First-principles data

C12H36Cl3CrO6S6 (space group R-3) / r2SCAN+rVV10 / quadrupole coupling size (O) 10.3 MHz / highest NQR line (O) 3.06 MHz / field gradient Vzz (S) -21.5 ×10²¹ V/m² / field gradient's asymmetry (S) 0.57 / quadrupole coupling size (S) 36.1 MHz / highest NQR line (S) 19.0 MHz
IrSbAs (space group P2_1/c) / r2SCAN / quadrupole coupling size (As) 55.6 MHz / highest NQR line (As) 32.1 MHz
Zr3Pd4Ge2Si2 (space group Immm) / r2SCAN / quadrupole coupling size (Ge) 41.8 MHz / highest NQR line (Ge) 6.96 MHz / field gradient Vzz (Si) -1.72 ×10²¹ V/m² / field gradient's asymmetry (Si) 0.28
Ta2Ga (space group I4/mcm) / r2SCAN / quadrupole coupling size (Ga) 28.7 MHz / highest NQR line (Ga) 14.3 MHz
BiMgTaO5 (space group P2_1/c) / r2SCAN / quadrupole coupling size (Mg) 4.36 MHz / highest NQR line (Mg) 1.18 MHz / field gradient Vzz (Ta) 19.5 ×10²¹ V/m² / field gradient's asymmetry (Ta) 0.19 / quadrupole coupling size (Ta) 1491 MHz / highest NQR line (Ta) 318 MHz
CsNb(PO4)2 (space group C2/m) / r2SCAN / quadrupole coupling size (Nb) 21.4 MHz / highest NQR line (Nb) 3.38 MHz / field gradient Vzz (P) -5.40 ×10²¹ V/m² / field gradient's asymmetry (P) 0.15
ScPdPt6 (space group P4/mmm) / r2SCAN / quadrupole coupling size (Pd) 73.7 MHz / highest NQR line (Pd) 22.1 MHz
ammineite (Cu(NH3)2Cl2) / r2SCAN+U+rVV10 / quadrupole coupling size (N) 2.06 MHz / highest NQR line (N) 1.55 MHz